DFT results

At the DFT-HSE06 level, Ni<sub>2</sub>AuSi [P4/mmm] shows a density of states within about 0.2 eV of the Fermi level of 0.342 states/eV per atom, a mean Fermi velocity of 6.100 10⁵ m/s, a shear modulus (Hill average) of 53.54 GPa, a Young's modulus (Hill average) of 147.4 GPa, an elastic constant C11 of 288.4 GPa and an elastic constant C12 of 109.5 GPa.
At the DFT-r2SCAN level, ZnSe (zinc monoselenide) [P6<sub>3</sub>/mmc] shows a density of states within about 0.2 eV of the Fermi level of 0.077 states/eV per atom and an energy relative to the zinc blende structure of 332.1 meV/atom.
According to MS-PBEl, C15 NaPt<sub>2</sub> (remark: doubtful) has a density of states within about 0.2 eV of the Fermi level of 0.386 states/eV per atom.
At the DFT-PBEsol level, Y<sub>2</sub>In<sub>2</sub>S [R-3m] (biaxially strained by +2% in the (0001) plane) shows a density of states within about 0.2 eV of the Fermi level of 0.630 states/eV per atom, an energy relative to the unstrained cell of 5.292 meV/atom and a mean in-plane stress, positive in tension of 1.604 GPa.
According to SOGGA, Li<sub>3</sub>AgTe [P6<sub>3</sub>/m] has a density of states within about 0.2 eV of the Fermi level of 0.292 states/eV per atom.
According to r²SCAN+rVV10, Ni<sub>7</sub>Ge [Fm-3m] (biaxially strained by +2.4% in the (001) plane) has a density of states within about 0.2 eV of the Fermi level of 0.897 states/eV per atom, a spin polarisation near the Fermi level of -61.26 %, a largest spin moment on one atom of 0.848 μB, an energy relative to the unstrained cell of 9.696 meV/atom and a mean in-plane stress, positive in tension of 5.678 GPa.
At the DFT-HSE06 level, Sc<sub>2</sub>Au<sub>2</sub>CuZnAl<sub>2</sub> [P-4m2] shows a density of states within about 0.2 eV of the Fermi level of 0.181 states/eV per atom.
At the HISS level, MoZn<sub>2</sub>Al [P4/mmm] (+1.5% shear, axes [100] and [001]) shows a density of states within about 0.2 eV of the Fermi level of 0.329 states/eV per atom, a mean Fermi velocity of 6.049 10⁵ m/s, an energy relative to the unstrained cell of 1.235 meV/atom and a shear stress of 1.857 GPa.